Formula, System, Method, Remark, Result
single Mo atom on freestanding 1H-WSe₂ monolayer with an Se divacancy formed by removing the top and bottom Se atoms of one column, where it lands, r²SCAN+rVV10, this method missed its lab check, distance from the sheet's mid-plane 1.55 Å
single Pd atom on unsupported 1H-phase MoSe₂ monolayer with a pore left by removing one Mo and its full shell of six Se, where it lands, r²SCAN+rVV10, this method missed its lab check, distance from the sheet's mid-plane 0.08 Å
K/1H-MoSe₂ free-standing monolayer with a four-Se vacancy cluster made of two adjacent empty columns (one K atom), at the transition state for passing through, r²SCAN+rVV10, -, distance from the sheet's mid-plane 0.23 Å; Bader charge of K 0.73 e; Hirshfeld moment of K 0.01 μB; net spin moment 1 μB; shortest K-Mo distance 2.87 Å; shortest K-Se distance 3.19 Å
one He atom on free-standing graphene with a divacancy whose 4 rim atoms are replaced by O, in its physisorption well, r²SCAN+rVV10, -, distance from the sheet's mid-plane 2.47 Å; lateral distance from the defect's centre 0.04 Å; Bader charge of He 0.00 e; shortest distance from the guest He to the sheet's O 3.10 Å; shortest distance from the guest He to the sheet's C 3.54 Å; largest displacement of an atom of the sheet 0.00 Å
one Ni atom on free-standing monolayer 1H-WS2 with a vacancy of one W and all its six S neighbours, at its deepest site, r²SCAN+rVV10, -, distance from the sheet's mid-plane 0.00 Å; Bader charge of Ni -0.12 e; Hirshfeld moment of Ni 1.00 μB; net spin moment 0 μB; shortest Ni-W distance 2.53 Å
"one W atom on free-standing single-layer 1H-MoS₂ with 2 S vacancies at nearest separation across the two faces, at +4% (tensile) biaxial strain", at the transition state for passing through, r²SCAN+rVV10, -, distance from the sheet's mid-plane 0.00 Å; Bader charge of W 0.18 e; Hirshfeld moment of W 0.24 μB; net spin moment 2 μB; shortest W-Mo distance 2.35 Å; deformation energy of the sheet 1.83 eV
one Y atom on free-standing graphene with a divacancy whose 4 rim atoms each carry one H, where it lands, r²SCAN+rVV10, this method missed its lab check, distance from the sheet's mid-plane 1.32 Å
one Ar atom on free-standing graphene with a 21.8° tilt boundary of pentagons and heptagons, in its physisorption well, r²SCAN+rVV10, -, distance from the sheet's mid-plane 3.29 Å; lateral distance from the defect's centre 0.12 Å; Bader charge of Ar 0.00 e; shortest distance from the guest Ar to the sheet's C 3.58 Å; largest displacement of an atom of the sheet 0.04 Å; net spin moment 0.00 μB
isolated Cu atom on suspended pristine bilayer SiO₂ (hexagonal), at its deepest site, r²SCAN+rVV10, -, distance from the sheet's mid-plane 0.01 Å; Bader charge of Cu 0.11 e; Hirshfeld moment of Cu 0.59 μB; net spin moment 1 μB; shortest Cu-O distance 3.06 Å; shortest Cu-Si distance 3.44 Å
single Au atom on freestanding 1H-TaS₂ monolayer with an S divacancy formed by removing the top and bottom S atoms of one column, where it lands, rev-vdW-DF2, the same calculation in r2SCAN+rVV10 missed its lab check, distance from the sheet's mid-plane 1.51 Å
single Li adatom on a free-standing h-BN monolayer containing a divacancy, where it lands, r²SCAN+rVV10, this method missed its lab check, distance from the sheet's mid-plane 1.12 Å
one Fe atom on freestanding graphene containing a 55-77 Stone-Wales defect, where it lands, r²SCAN+rVV10, this method missed its lab check, distance from the sheet's mid-plane 1.75 Å
one Ti atom on free-standing graphene with a divacancy whose 4 rim atoms are replaced by N and O in turn, at the transition state for passing through, r²SCAN+rVV10, -, distance from the sheet's mid-plane 0.00 Å; Bader charge of Ti 1.50 e; shortest Ti-N distance 1.97 Å; shortest Ti-O distance 1.98 Å; deformation energy of the sheet 0.86 eV
"one Cr atom on an ideal, vacancy-free GaSe ML membrane (freestanding)", at its deepest site, r²SCAN+rVV10, -, distance from the sheet's mid-plane 0.00 Å; Bader charge of Cr 0.64 e; Hirshfeld moment of Cr 3.42 μB; net spin moment 4 μB; shortest Cr-Ga distance 2.43 Å; shortest Cr-Se distance 2.55 Å
one W atom on free-standing pristine monolayer 1T-PtSe2, at the transition state for passing through, r²SCAN+rVV10, -, distance from the sheet's mid-plane 0.46 Å; Bader charge of W 1.39 e; shortest W-Se distance 2.37 Å; shortest W-Pt distance 2.58 Å; deformation energy of the sheet 5.72 eV
one Sr adatom on free-standing monolayer h-BN with a tetravacancy (one N and its three neighbours removed) with O substituted at all 6 rim sites, where it lands, r²SCAN+rVV10, this method missed its lab check, distance from the sheet's mid-plane 0.01 Å
single Na atom on freestanding 1H-WSe₂ monolayer with an Se divacancy formed by removing the top and bottom Se atoms of one column, where it lands, r²SCAN+rVV10, this method missed its lab check, distance from the sheet's mid-plane 2.85 Å
V (single atom) / free-standing pristine 1L 1T-SnS₂, at its deepest site, r²SCAN+rVV10, -, distance from the sheet's mid-plane 0.06 Å; Bader charge of V 1.44 e; Hirshfeld moment of V 2.19 μB; net spin moment 3 μB; shortest V-S distance 2.44 Å; shortest V-Sn distance 3.07 Å
"Sr single atom on pristine 1H-phase NbS₂ monolayer, free-standing", where it lands, rev-vdW-DF2, the same calculation in r2SCAN+rVV10 missed its lab check, distance from the sheet's mid-plane 3.40 Å
Hf (single atom) / free-standing pristine 1L 1T-ZrS₂, where it lands, r²SCAN+rVV10, this method missed its lab check, distance from the sheet's mid-plane 2.44 Å
"Pb single atom on pristine 1H-phase NbS₂ monolayer, free-standing", where it lands, rev-vdW-DF2, the same calculation in r2SCAN+rVV10 missed its lab check, distance from the sheet's mid-plane 3.38 Å
single Rh atom on freestanding monolayer h-BN with one B vacancy, where it lands, r²SCAN+rVV10, this method missed its lab check, distance from the sheet's mid-plane 1.24 Å
single Cr atom on freestanding 1T-PtS₂ monolayer with two S vacancies at nearest sites on opposite faces, where it lands, r²SCAN+rVV10, this method missed its lab check, distance from the sheet's mid-plane 1.59 Å
Ru single atom on freestanding 1H-MoS₂ (monolayer) with a 21.8° tilt grain boundary of 5-7 dislocation cores and S-S bonds, at the transition state for passing through, r²SCAN+rVV10, -, distance from the sheet's mid-plane 0.74 Å; Bader charge of Ru 0.45 e; Hirshfeld moment of Ru 0.92 μB; net spin moment 4 μB; shortest Ru-S distance 2.29 Å; shortest Ru-Mo distance 2.63 Å
one Li atom on free-standing monolayer 1H-MoS2 with three empty S columns about one ring, at the transition state for passing through, r²SCAN+rVV10, -, distance from the sheet's mid-plane 0.08 Å; Bader charge of Li 0.81 e; Hirshfeld moment of Li 0.07 μB; net spin moment 1 μB; shortest Li-Mo distance 2.22 Å; shortest Li-S distance 2.36 Å
single Cl atom on freestanding pristine 1L h-BN, where it lands, r²SCAN+rVV10, -, distance from the sheet's mid-plane 2.57 Å; Bader charge of Cl -0.31 e; magnetic moment in the PAW sphere of Cl 0.50 μB; shortest distance from the guest Cl to the sheet's N 2.55 Å; largest displacement of an atom of the sheet 0.05 Å; net spin moment 1 μB
single Ca atom on unsupported 1H-phase MoS₂ monolayer with a pore left by removing one Mo and its full shell of six S, at the transition state for passing through, r²SCAN+rVV10, -, distance from the sheet's mid-plane 0.00 Å; Bader charge of Ca 1.34 e; Hirshfeld moment of Ca 0.12 μB; net spin moment 2 μB; shortest Ca-Mo distance 3.12 Å; deformation energy of the sheet 0.08 eV
Ni/1H-MoS₂ free-standing monolayer with a four-S vacancy cluster made of two adjacent empty columns (one Ni atom), where it lands, r²SCAN+rVV10, this method missed its lab check, distance from the sheet's mid-plane 1.73 Å
one bismuth atom on free-standing monolayer 1H-MoSe₂ with one molybdenum vacancy, at its deepest site, r²SCAN+rVV10, -, distance from the sheet's mid-plane 0.00 Å; Bader charge of Bi 1.10 e; Hirshfeld moment of Bi 0.01 μB; net spin moment 1 μB; shortest Bi-Se distance 2.75 Å
"one Co atom on an ideal, vacancy-free InSe ML membrane (freestanding)", where it lands, r²SCAN+rVV10, this method missed its lab check, distance from the sheet's mid-plane 2.58 Å
one Mo atom on free-standing pristine monolayer 1T-PtS2, at the transition state for passing through, r²SCAN+rVV10, -, distance from the sheet's mid-plane 2.53 Å; Bader charge of Mo 1.08 e; Hirshfeld moment of Mo 1.02 μB; net spin moment 2 μB; shortest Mo-S distance 2.25 Å; shortest Mo-Pt distance 2.88 Å
lone Zr atom on free-standing graphene with a V3 trivacancy, at the transition state for passing through, r²SCAN+rVV10, -, distance from the sheet's mid-plane 0.00 Å; Bader charge of Zr 2.09 e; Hirshfeld moment of Zr 0.00 μB; net spin moment 0 μB; shortest Zr-C distance 2.09 Å; deformation energy of the sheet 2.55 eV